Calculated properties

Within GGA-PBEsol, Te substituting for I (3-fold site) in RbBeI3 in C2/m (1 in 18) is found to have a net spin magnetization integrated over the cell of 1 μ_B and a maximum atom-resolved spin moment of 0.322 μ_B. Sc2Ti2SiGe in Imma was studied in PET-OMAD-S (machine-learned potential), where its atomic volume equals 18 Å3/atom. The (11-20) facet of CsTlZn2Sb2 in P-3m1 (thickness t = 11.3 Å) was studied in PBEsol+U, where its calculated E_g equals 0.5 eV. InBi3SSeTe4 in Cm was studied in r2SCAN meta-GGA, where its calculated E_g equals 0.7 eV. The (001) facet of NaIBr3 in P-1 (thickness t = 16.1 Å) was studied in GGA-PBEsol, where its VBM depth below vacuum equals 6.5 eV. Te substituting for S in PdAsS in P213 (1 in 8) was studied in GGA-PBEsol, where its substitutional energy equals 0.7 eV. The (11-20) facet of ZnAl4As4Se in R3m (thickness t = 6.0 Å) was studied in HSE06 hybrid DFT, where its electron affinity equals 4.7 eV. Ag substituting for Ni (AgNi) (site 2 of 2) in Co3Ni4 in I4/mmm (with 5% silver) was studied in r2SCAN meta-GGA, where its cell parameter a equals 2.474 Å, its unit-cell edge length c equals 24.70 Å, its mean dopant–neighbour distance over the 12 closest atoms equals 2.565 Å and its ΔV_atom/V_atom equals 1.853 %. Cu4Mg2SiGeSe3S5 in Cm was studied in HSE06 hybrid DFT, where its mean bond length at the S site for 4-fold coordination equals 2.328 Å and its mean bond length at the Se site for 4-fold coordination equals 2.443 Å. Within SCAN+rVV10, hexagonal GdInO3 (remark: doubtful: it includes the strain energy of another functional's geometry) is found to have a heat of formation of -2.9 eV atom⁻¹. A neutral La self-interstitial (La_i) in La2TiIr4Ge3 in P-4m2 (30 atoms per supercell) was studied in r2SCAN meta-GGA (remark: doubtful: the average over energy may be far from the value at the Fermi level itself, and can even change the other way), where its N(E) within ~0.4 eV of E_F equals 0.536 states/eV per atom. The (110) facet of MnFe2PdNi2 in P4/mmm (thickness t = 3.7 Å) was studied in HSE06 hybrid DFT (remark: doubtful), where its spin polarisation near the Fermi level equals -26.87 %.